With r²SCAN, we obtain for Sn substituting for Al at the Σ3 (112)[1-10] symmetric tilt grain boundary in CsCl-type RuAl (substituting on the most open Al site, one solute atom per 0.87 nm²) (remark: not checked against measurements; the host has moments that may be an artifact) a solute segregation energy, referenced to a substitutional site in bulk RuAl (negative values favour segregation) of -0.08 eV.